{"formula": "RuPtGe2Si2", "sg": "R-3m", "xc": "PBEsol", "volume [Å³ per atom]": 16.3}